## oxygen vacancy (V_O) close to the interface between amorphous HfO₂ and amorphous In₃GaZn₂O₈, 2.0 Å deep in a-HfO₂, measured from interface 1
TASK results
remark: one site in one model; one charge is only metastable; a lower structure may be missing; the same calculation in HSE06 missed its lab check
+2/0 trap level above the valence band edge of amorphous In₃GaZn₂O₈: 2.92 eV

## antimony–tungsten neutral-atom pair in isolation, state: lowest found, energy reference: free atoms
scalar-relativistic MP2 results
remark: not checked against measurements; lacks spin-orbit coupling, which matters here
interaction energy at a separation of 1.1 Å: 187.9 eV
interaction energy at a separation of 1.2 Å: 123.1 eV
interaction energy at a separation of 1.3 Å: 80.98 eV
interaction energy at a separation of 1.4 Å: 53.28 eV
interaction energy at a separation of 1.5 Å: 34.90 eV
interaction energy at a separation of 1.6 Å: 21.99 eV